{"compound": "3C-silicon carbide", "space_group": "F-43m, #216", "system": "hydrogen in an interstitial position, 3C stacking, Q = 0 e, electron spin 1/2, symmetry ≈ Cs", "method": "DD-PBE0 on HSE06 geometries", "remark": "this charge is never the stable one; the cell is far too small for this state", "total net spin on carbon atoms [electrons]": 0.22, "total net spin on hydrogen atoms [electrons]": 0.02, "total net spin on silicon atoms [electrons]": 0.76}